nitrogen-on-oxygen substitutional defect in amorphous indium-gallium-zinc oxide (In:Ga:Zn molar ratio of 2:2:1), at an O site originally bonded to Ga at 1.85 Å, Ga at 1.86 Å, In at 2.25 Å
functional: HSE06 (relaxed in HSE06)
remark: a learned potential made the glass; not checked against measurements, and a related check on crystals missed; one site in one model; includes a lasting rearrangement of the glass
effective correlation energy U_eff: -0.02 eV

gaseous Ga(MeCp)Me, name: methyl(methylcyclopentadienyl)gallium
functional: binary-encounter-Bethe (BEB) theory on G0W0 levels//ωB97X-D3(BJ)
remark: not checked against measurements
total ionisation cross section σ_ion for 8 eV electrons: 0.200 Å²
total ionisation cross section σ_ion for 10 eV electrons: 1.13 Å²
total ionisation cross section σ_ion for 12 eV electrons: 2.28 Å²
total ionisation cross section σ_ion for 15 eV electrons: 4.67 Å²
total ionisation cross section σ_ion for 20 eV electrons: 9.50 Å²
total ionisation cross section σ_ion for 30 eV electrons: 16.2 Å²

a rearranged form of bare β-Si3N4(0001), after replacing 2.7 N per nm² by 3 Br each, 1.50 nm² cell
functional: r2SCAN+rVV10
remark: a rebuilt layer, which a real surface needn't reach; from a provisional projection
initial-state average ICOHP of the back bonds to N left unbroken, for surface Si that gains 1 added Br neighbours: -7.54 eV
mean ICOHP of remaining silicon–nitrogen back bonds after the modification at surface Si attached to 1 added Br: -8.01 eV

bare w-ZnO(10-10), C atom (in C9H21O3Ti; bonded to H, O and 2 C; C-O 1.44 Å, C-C 1.51 to 1.52 Å; one of 2 alike) of the adsorbed product of the step Ti(OiPr)4 → Ti(OiPr)3* + OiPr*, coverage 0.75 per nm²
functional: r2SCAN ΔSCF on r2SCAN+rVV10 geometries
remark: not checked against measurements; the product may have lower forms
core-level C 1s binding-energy shift (relative to C bonded to H, O and 2 C in gaseous Ti(OiPr)4): -0.33 eV
initial-state part of the C 1s shift (relative to C bonded to H, O and 2 C in gaseous Ti(OiPr)4): 0.86 eV
final-state (screening) part of the C 1s shift (relative to C bonded to H, O and 2 C in gaseous Ti(OiPr)4): -1.19 eV

gas-phase dissociative electron attachment e⁻ + SeMePh → SeMe⁻ + Ph
functional: CCSD(T)//ωB97X-D3(BJ)
remark: not checked against measurements
thermodynamic threshold (T = 0 K): 1.46 eV

gallium zinc oxide (amorphous, 2 Ga per 1 Zn), Zn atom (bonded to 4 O; 2.54 Å from the defect) at interstitial H (charge +1; as a hydroxyl; nearest metals Ga at 2.4 Å, Zn at 2.5 Å, Zn at 2.6 Å, Ga at 2.7 Å and Ga at 3.0 Å)
functional: r²SCAN
remark: such values missed their lab check; a learned potential made the glass; includes a lasting rearrangement of the glass
⁶⁷Zn quadrupole coupling C_Q (eQV_zz/h): 22.0 MHz
ηQ: 0.57

hydroxylated (-111) surface of monoclinic HfO2 with 2.3 terminal OH/nm² and 2.3 bridging OH/nm², band of the bend of OH bonded to two Hf (the lower in wavenumber of 2 such; 3 modes per cell) at the reacting site before the step O-H* + TiCl4 → O-TiCl3* + HCl, 1.3 nm² cell
functional: r2SCAN+rVV10
remark: such values missed their lab check in r2SCAN+rVV10
harmonic wavenumber of the lowest mode in the band: 923 cm-1
max. harmonic freq. in the band: 944 cm-1

gaseous Al(NH2), name: amidoaluminium
functional: binary-encounter-Bethe (BEB) theory on G0W0 levels//ωB97X-D3(BJ)
remark: not checked against measurements
⟨σ_ion v⟩ for Maxwellian electrons at kT_e = 2 eV: 6e-16 m³/s
⟨σ_ion v⟩ for Maxwellian electrons at kT_e = 3 eV: 3.5e-15 m³/s
⟨σ_ion v⟩ for Maxwellian electrons at kT_e = 5 eV: 1.6e-14 m³/s
⟨σ_ion v⟩ for Maxwellian electrons at kT_e = 10 eV: 6.3e-14 m³/s

thermal Ir ALD process (precursor: (1,5-cyclooctadiene)(ethylcyclopentadienyl)iridium(I), reactant: HCOOH, substrate: Ir(211)), doses: 10 Pa for 2 s then 100 Pa for 10 s, with 5 s purges, cod: 1,5-cyclooctadiene
functional: a mean-field microkinetic model on RPBE//rev-vdW-DF2 (worse than guessing on published processes)
remark: this model missed its lab check; every site acts as a step edge in the model; the precursor already loosens a ligand as it lands; the model has no sink for the precursor's carbon, so any that stays limits growth; no growth of Ir, with solid C favoured; that may be false, as this functional puts deposition too far uphill; not yet steady
net areal density of Ir atoms added per cycle at 200 °C: 0.00 atoms/nm²

solution-phase reaction H3PO4 + Ge(GeH3)3(OGeH3) → P(O)(OH)2(OGe(GeH3)3) + GeH3(OH) (solvent: water), undissociated molecules at 1 mol/L in pure water, no explicit solvent
functional: ωB97M-V/C-PCM//B3LYP-D4
remark: checked against only a few measurements
change in Gibbs energy on reaction at 25 °C: -7.9 kJ mol⁻¹

ring opening of adsorbed cyclo[C(CH3)(O)CHCHCHCH] to CH3C(O)CHCHCHCH* on Pt(111)
functional: rev-vdW-DF2
C–C distance at the transition state (breaking bond): 2.25 Å
ν‡ (magnitude of the imaginary frequency, fixed slab): 396 cm-1
net charge on the adsorbate at the saddle point (Bader partitioning): -0.15 e
zero-point energy correction to the forward activation energy: -0.08 eV

pristine β-Ga2O3(010), C atom (in CH3; bonded to 3 H, and to Ga of the surface) of reacted GaMe3 (split into C2H6Ga (on O) and CH3 (on Ga)), coverage 0.73 per nm²
functional: r2SCAN+rVV10
remark: the surface is metastable, as it has a lower form; other products may be lower
interatomic distance between bonded C and H atoms: 1.09 Å
bond length between adsorbate C and surface Ga: 1.95 Å
height relative to the topmost heavy atom of the surface before adsorption: 1.8 Å

amorphous phase of Si4O5N2, reaction Si-N + HCl → Si-Cl + H-N of one molecule with one Si-N bond, at one 1.73 Å bond picked as typical, with the attacked Si bonded to 2 O and 2 N, and the leaving N to 3 Si at angles of 123° and 125° to the bond, before the molecule comes
functional: r2SCAN+rVV10
remark: a learned potential made the glass
attacked-Si Bader charge: 3.19 e
Bader charge of the leaving nitrogen: -2.32 e

rutile titanium dioxide, Au_{Ti} center, net spin 1 μB at charge 0 and 0 μB at charge -1, in a metastable form at charge 0 and -1
functional: DD-r2SCAN
remark: one charge is never the lowest (negative U); depends on the cell's size; a lower state was found
acceptor ionization energy (0/−): 1.54 eV
(0/−) thermodynamic transition level below the conduction band edge: 1.93 eV

amorphous InGaZnO_x (In/Ga/Zn molar ratio 5/1/6), O atom (bonded to 2 In and 1 Zn at 1.99 to 2.09 Å), defect-free, quenched sample 6
functional: r²SCAN
remark: such values missed their lab check; a learned potential made the glass
C_Q (e²qQ/h) of ¹⁷O: 4.06 MHz
ηQ: 0.25

lone C atom on free-standing monolayer h-BN with a four-atom defect hole consisting of one B site and its three neighbouring sites
functional: RPBE-D3(0) on r2SCAN+rVV10 geometries
remark: barely checked against measurements
energy required to remove the atom from its most stable site to the free-atom state: 5.38 eV
deepest-site energy with respect to the adsorbed atom on the undefected layer: -4.35 eV

layered hexagonal (held flat) GaN with Ca on 16.7% of the cation sites and Hf on 16.7% of the cation sites, clamped to the wurtzite phase's (0001) plane at 0% biaxial strain, one quasi-random Ga32Ca8Hf8N48 cell
functional: GGA-PBEsol
remark: not checked against measurements
a-axis lattice constant: 3.349 Å
unit-cell edge c: 4.997 Å

aqueous reaction of H3PO4 with Si(NH2)3–NH2 (a molecular model of silicon nitride) to cleave the Si–N linkage, no further explicit waters, etchant at 1 mol/L, associative path
functional: DLPNO-CCSD(T)/CBS//B3LYP-D4 plus ωB97M-V/SMD solvation
remark: this method missed its lab check; the change with temperature is unreliable; ωB97M-V's Si-N barriers are far below those from measured etch rates
base-10 logarithm of the per-bond Eyring rate in s⁻¹ at 80 °C and an etchant concentration of 1 mol L⁻¹: 7.8
base-10 logarithm of the per-bond Eyring rate in s⁻¹ at 160 °C and an etchant concentration of 1 mol L⁻¹: 9.2

Ti2AlN (space group P63/mmc), Hf on Al's site
functional: r²SCAN
remark: not checked against measurements
solution energy of Hf relative to bulk Hf and bulk Al: 1.15 eV

bilayer of BiTeCl (Cl-Bi-Te from the bottom) on BiTeCl (Te-Bi-Cl from the bottom) sliding from AbC AcB to AbC BaC stacking, sites lettered from the bottom, anions in capitals
functional: DFT-LDA
remark: not checked against measurements
lattice parameter fixed to that of the isolated monolayer: 4.183 Å
Δ(V_vac,top − V_vac,bottom): 135.6 mV
switchable 2D polarization (half the absolute change in out-of-plane dipole moment per unit area): 0.600 pC/m
barrier height along the sliding path: 24.08 meV per unit cell
energy barrier per unit area for interlayer sliding: 1.589 meV Å⁻²
theoretical shear strength for interlayer slip: 349 MPa

Si27C18O45H54 model of porous organosilicate glass (SiCOH) with two methyls for every three silicon atoms, reaction Si-CH3 + CH3OH → Si-OCH3 + CH4 of one molecule with one Si-CH3 bond, at one 1.84 Å bond picked for a low transition state, with the attacked Si bonded to 3 O and 1 C, and the leaving C to 3 H and 1 Si at angles of 110°, 111° and 111° to the bond, with the molecule beside it, before it reacts
functional: r2SCAN+rVV10
remark: the glass is a bond-switching model
attacked-Si Bader charge: 3.16 e
Bader charge of the leaving carbon: -0.72 e
q_Bader(O of the molecule): -1.18 e
Bader charge of the transferred hydrogen: 0.61 e

substitutional Fe on an In site with added H near the amorphous HfO2/amorphous In2O3 interface, 3.0 Å into the amorphous In2O3 from interface 1
functional: HISS
remark: one site in one model; includes a wider rearrangement of the stack; not checked against measurements
detachment energy of hydrogen as a free atom, with the charge state staying at +4: 6.70 eV
detachment energy of hydrogen as a free atom, with the charge state staying at +3: 4.99 eV
detachment energy of hydrogen as a free atom, with the charge state staying at +2: 3.99 eV
detachment energy of hydrogen as a free atom when the Fermi level lies at the valence band edge of amorphous In2O3: 6.24 eV
binding energy Eb referenced to an isolated H atom, positive for a bound state, for the Fermi level at the middle of the amorphous In2O3 band gap: 4.91 eV

gas-phase ion-pair formation e⁻ + PH2(SMe) → PH2⁻ + SMe⁺ (rearranged) + e⁻
functional: PBE0-D3(BJ)//ωB97X-D3(BJ)
remark: not checked against measurements
thermodynamic threshold (T = 0 K): 9.55 eV

HfZrO4 (space group Cmmm), Pt on Zr's site
functional: HSE
remark: a charge may not be stable
spectral width of the emission at T = 300 K (h⁺ capture, initial q = -1): 0.82 eV

amorphous InGaZnO_x (In/Ga/Zn molar ratio 3/2/1), O atom (bonded to 2 In and 2 Ga at 1.88 to 2.49 Å), defect-free, quenched sample 3
functional: r²SCAN
remark: such values missed their lab check; a learned potential made the glass
C_Q (e²qQ/h) of ¹⁷O: 5.08 MHz
ηQ: 0.53

C (space group Fd-3m), Ir on C's site, charge -1, no free-carrier scattering
functional: HSE06 (partly with r2SCAN force constants) + T-matrix and Boltzmann transport
remark: the same calculation in r2SCAN missed its lab check on dopants that give free carriers; from a small supercell, whose images affect the defect strongly; the force constants are rough
defect concentration for a 10% reduction in lattice thermal conductivity at 300 K: 7.7e+17 cm⁻³
defect concentration for a 50% reduction in lattice thermal conductivity at 300 K: 1.1e+19 cm⁻³

orthorhombic strontium bismuth tantalate (space group Cmc21), Na_{Sr} center
functional: r2SCAN with HSE06 band edges + a polaron self-interaction correction
remark: a charge may not be stable; this method missed its lab check on levels
ZPL energy for electron capture by the 0 charge state: 3.00 eV
lattice reorganization energy λ (e⁻ capture, initial q = 0): 1.25 eV
average phonon energy for electron capture in charge state 0: 52 meV
lower limit of the Huang-Rhys parameter for electron capture at q = 0: 23.9
classical barrier for nonradiative electron capture in the 0 charge state: 0.61 eV
PL band width W(300 K) for electron capture by the 0 state: 0.69 eV

orthorhombic titanium monosilicide (TiSi) (space group Pnma), Zn_{Ti} center
functional: r²SCAN
remark: not checked against measurements
solution energy of Zn relative to bulk Zn and bulk Ti: 3.36 eV

splitting of surface-bound CH3CH(CH3)OH into surface-bound CH3CH(CH2)OH and H on the ruthenium (0001) surface already carrying 1.9 cyclopentadienyl ligands per square nanometer, 1.59 nm² cell
functional: r2SCAN+rVV10//rev-vdW-DF2
remark: the same calculation in rev-vdW-DF2 missed its lab check on clean surfaces' barriers; any barrier to entering the layer is left out
apparent activation barrier, referenced to the gas-phase reactant: -0.22 eV

gaseous LuCl, name: lutetium monochloride
functional: binary-encounter-Bethe (BEB) theory on G0W0 levels//ωB97X-D3(BJ)
remark: not checked against measurements
total ionisation cross section σ_ion for 8 eV electrons: 0.358 Å²
total ionisation cross section σ_ion for 10 eV electrons: 1.12 Å²
total ionisation cross section σ_ion for 12 eV electrons: 1.83 Å²
total ionisation cross section σ_ion for 15 eV electrons: 3.35 Å²
total ionisation cross section σ_ion for 20 eV electrons: 5.29 Å²
total ionisation cross section σ_ion for 30 eV electrons: 7.46 Å²

aqueous reaction of H3PO4 with Si(OH)3–NHSi(OH)3 (a molecular model of silicon nitride) to cleave the Si–N linkage, 3 further explicit waters, etchant at 1 mol/L, associative path
functional: ωB97M-V/SMD//B3LYP-D4
remark: this method missed its lab check; ωB97M-V's Si-N barriers are far below those from measured etch rates
gas-phase electronic energy component of the Gibbs free energy of activation at 25 °C: -137.7 kJ mol⁻¹
implicit-solvent correction to the activation free energy at 25 °C: 87.2 kJ mol⁻¹
contribution of the zero-point energy change to the free energy of activation at 25 °C: 16.5 kJ mol⁻¹

antiparallel bilayer of Bi2Te3 in AbCaB CbAcB stacking, sites lettered from the bottom, anions in capitals
functional: HSE06 on r2SCAN+rVV10 geometries
remark: not checked against measurements
computed band-gap energy: 1.13 eV